Calculated properties

CsCu2F3 (space group Immm); DD-r2SCANH; calculated minimum direct band gap 3.964 eV
Sc3S2 (space group R-3m), +2.4% uniaxial strain along [0001]; r2SCAN meta-GGA; average transverse strain -0.667 %